First-principles data

formula, symmetry, case, functional, average binding energy of the Ag atoms [eV per atom], (V_filled − V_empty)/V_empty for Ag insertion [%], energy above the convex hull of competing phases for the host emptied of all silver [meV/atom], average Ag binding energy [eV], energy above the convex hull with all silver removed [meV/atom]
AgSe6Ti2V, P-31m, element: Ag, r2SCAN+rVV10, 0.04, 12.1, 13, 0.04, 13